Computed values

We ran PBE0-D3(BJ)//ωB97X-D3(BJ) on the gas-phase dissociative ionization e⁻ + MoCp2H2 → MoCpH2⁺ (rearranged) + Cp + 2 e⁻ (remark: not checked against measurements) and found that its thermochemical threshold energy at 0 K is 11.50 eV. We ran r2SCAN meta-GGA on a Ga atom (bonded to 5 O; to 4 O without the defect; 3.85 Å from the defect) at interstitial H (charge +1; as a hydroxyl; nearest metals Ga at 2.3 Å, In at 2.4 Å, Ga at 2.5 Å, Ga at 2.8 Å and In at 3.0 Å) in a-InGaZnO (In:Ga:Zn = 2:1:1) (remark: such values missed their lab check; a learned potential made the glass) and found that its quadrupole coupling C_Q of ⁷¹Ga is -28.2 MHz and its field-gradient asymmetry η is 0.53. We ran r2SCAN meta-GGA on a Zn atom (neighbours O at 1.93, 1.94 and 1.97 Å; H at 1.69 Å; nearest metal Zn at 2.79 Å; 1.69 Å from the defect) at an O vacancy holding one H (charge +1; as H on metal; the missing O was bonded to 1 In, 1 Ga and 1 Zn; nearest metals In at 1.7 Å, Ga at 2.1 Å, Zn at 2.2 Å, Zn at 2.8 Å and Ga at 3.0 Å) in non-crystalline InGaZnO4 formed by cooling at 3 kelvin per picosecond (remark: such values missed their lab check; a learned potential made the glass; the sign means little, as η is near 1) and found that its quadrupole coupling C_Q of ⁶⁷Zn is -9.8 MHz and its field-gradient asymmetry η is 0.95. When wurtzite Al0.75Sc0.25N with La on 8.33% of the cation sites ((0001) film at +1% biaxial strain, one quasi-random Al32Sc12La4N48 cell, single domain) is calculated with r2SCAN meta-GGA (remark: not checked against measurements), the elastic constant C11 is 261 GPa, the elastic constant C12 is 129 GPa, the elastic constant C13 is 115 GPa, the elastic constant C33 is 218 GPa and the elastic constant C44 is 88 GPa. We ran PW6B95-D3(BJ)//ωB97X-D3(BJ) on the gas-phase ligand exchange InF3 + Al(C2H5)3 → In(C2H5)F2 + Al(C2H5)2F (remark: not checked against measurements) and found that its reaction enthalpy at 298 K is -174.8 kJ/mol. When a free-standing cubic (P-43m) HfO2(111) slab with 5 cation layers (4 H2O adsorbed on each surface per 44 Å² cell) is calculated with PBEsol on r²SCAN+rVV10 geometries (remark: the same calculation in r2SCAN+rVV10 missed its lab check; the film left that phase as it relaxed, and what it became depends on the search; the bare film was held to its symmetry), the energy change from the bare film (per H2O taken up, negative if favorable) is -1.146 eV. When the bcc Mo(110) / 7.2 O atoms per nm² / hcp Ru(0001) junction (layers listed bottom to top, 14:15 commensurate supercell, up to 1.4% strain, close-packed directions misaligned by 11° between successive crystals) is calculated with LAK + Landauer transport (remark: the same calculation in r2SCAN missed its lab check on sharp joins of pure metals; an idealized interface), the specific resistance is 1.58 fΩ m², the mean electron reflection probability (incident from the lower Mo) is 62.1 %, the mean electron reflection probability (incident from the upper Ru) is 74.3 % and the Landauer conductance per area is 0.4317 ×10¹⁵ S/m². When *CH2CHCH → *CHCHCH + *H on the Al/Ir-terminated IrAl(110) facet is calculated with harmonic transition-state theory on rev-vdW-DF2 (remark: this method missed its lab check on barriers), the log10 of the forward rate constant in s⁻¹ (200 °C) is 10.5, the log10 of the forward rate constant in s⁻¹ (300 °C) is 11.0, the log10 of the forward rate constant in s⁻¹ (400 °C) is 11.4 and the log10 of the backward rate constant in s⁻¹ (300 °C, per site at unit coverages) is 5.8. When an O atom (bonded to 4 In; 3.68 Å from the defect) at an O vacancy holding one H (charge +1; as H on metal; the missing O was bonded to 4 In; nearest metals In at 2.2 Å, In at 2.2 Å, In at 2.3 Å, In at 2.3 Å and In at 3.4 Å) in amorphous In-Ga-Zn oxide (In:Ga:Zn = 10:1:1) is calculated with LAK on r²SCAN geometries (remark: such values missed their lab check; a learned potential made the glass), the quadrupole coupling C_Q of ¹⁷O is 2.59 MHz. We ran a collision-limit estimate on PBE0-D3(BJ) on the gas-phase reaction Te(OSiMe3)2 → Te(OSiMe3) + OSiMe3 (remark: not checked against measurements) and found that its log10 of an upper bound on the high-pressure rate constant in s⁻¹ (200 °C) is -11.2, its log10 of an upper bound on the high-pressure rate constant in s⁻¹ (300 °C) is -5.7 and its log10 of an upper bound on the high-pressure rate constant in s⁻¹ (400 °C) is -1.8. We ran r²SCAN on r²SCAN+rVV10 geometries on intact adsorbed Si2Cl6 on clean MgO(100) (0.71 nm⁻² coverage) (remark: a bond of the surface opens) and found that its shift of the vacuum level by the adsorbate (relative to the adsorbate-free surface) is 1.05 eV. We ran PBEsol ΔSCF on r²SCAN+rVV10 geometries on an O atom (in ClMoO2; bonded to Mo, and to In of the surface; one of 2 alike) of the adsorbed product of the step MoO2Cl2 → MoO2Cl* + Cl* on clean InP(110) (0.68 nm⁻² coverage) (remark: not checked against measurements; the product may have lower forms; less sure, as electrons probably drifted into a level that the hole pulls down) and found that its core-level O 1s binding-energy shift (relative to O bonded to Mo in gaseous MoO2Cl2) is -2.47 eV. When CHOH/γ-TiAl(110) (Al-terminated) is calculated with r²SCAN+rVV10//rev-vdW-DF2 (remark: the same calculation in rev-vdW-DF2 missed its lab check; some starts fell apart, so it may be short-lived; the slab's lower magnetic state isn't used), the formation energy (against CH4(g), H2O(g) and H2(g)) is 1.65 eV. When Ta–O bond cleavage in TaO(OH)2-OTaO(OH)2 (Ta2O5 cluster model) by HF2⁻ and NH4⁺ in aqueous solution (3 extra explicit H2O, [preassociated etchant] = 1 M, via initial coordination of the entering group to the metal) is calculated with ωB97M-V/C-PCM//B3LYP-D4 (remark: this method missed its lab check; includes the metal's uptake of water; the metal may hold too few waters; forms with a further bridge, which can be much lower, were left out), the Gibbs energy of the reactant complex relative to the separated reactants (25 °C) is -66.8 kJ/mol, the Gibbs energy of the first transition state relative to the separated reactants (Ta-F forms, 25 °C) is -69.0 kJ/mol, the Gibbs energy of the first intermediate relative to the separated reactants (with the bond whole and a new group other than water on the metal, 25 °C) is -147.0 kJ/mol, the Gibbs energy of the second transition state relative to the separated reactants (Ta-F forms, 25 °C) is -128.9 kJ/mol, the Gibbs energy of the second intermediate relative to the separated reactants (with the bond whole and a new group other than water on the metal, 25 °C) is -208.8 kJ/mol and the Gibbs energy of the third transition state relative to the separated reactants (3 H transfers, 25 °C) is -130.7 kJ/mol. We ran r²SCAN-D4//ωB97X-D3(BJ) on the gas-phase dissociative electron attachment e⁻ + GaMe(OtBu) → GaMe + OtBu⁻ (remark: not checked against measurements) and found that its thermochemical threshold energy at 0 K is 0.76 eV. When aluminum-doped HfO2 in the polar Pca2_1 phase, Al on 6.25% of cation sites with compensating V_O on 1.56% of O sites (Hf30Al2O63 SQS (one configuration), (001) film, in-plane strain -2% biaxial, single domain, long axis labelled 1, polarization axis labelled 3 with its sense taken from the fluorite parent) is calculated with DFT (PBEsol) (remark: not checked against measurements), the elastic constant C44 is 74 GPa, the elastic constant C55 is 78 GPa and the elastic constant C66 is 122 GPa.